{"formula": "A15 triniobium aluminide", "sg": "#223", "case": "(211) surface plane", "xc": "DFT-r2SCAN", "E_vac − EF [eV]": 3.91}